DFT results

Crystal; System; Method; Remark; Result
H out-diffusion at Si-terminated PtSi(011); axes b < a < c, 1.3 H atoms/nm², from its most stable site 2.37 to 4.73 Å deep to that up to 2.37 Å deep, no tunneling; rev-vdW-DF2 + harmonic transition-state theory; "not checked against measurements; a lower route may have been missed"; "log10 of the rate constant in s⁻¹ (200 °C) 9.7; log10 of the rate constant in s⁻¹ (300 °C) 10.2; log10 of the rate constant in s⁻¹ (400 °C) 10.6"
Al(CH3CH(CH2)CH3)3F adsorbed on Al-terminated RuAl(100); -; rev-vdW-DF2; -; "shortest bond from adsorbate F to surface Al 1.84 Å; longest Al-C bond length within the adsorbate 2.04 Å; longest C-C bond length within the adsorbate 1.54 Å; Al-F bond length within the adsorbate 1.87 Å"